Calculated properties

an As dangling bond (backed by one Al, one Ga and one In) near the interface of Al2O3 on As-terminated In0.5Ga0.5As(001) (1.1 Å into the In0.5Ga0.5As from interface 1, the upper As-terminated (001) face of In0.5Ga0.5As against Al2O3) was studied in HSE06 (remark: one site in one model; shallow levels aren't counted), where its stable charge across the gap of In0.5Ga0.5As equals 1 e.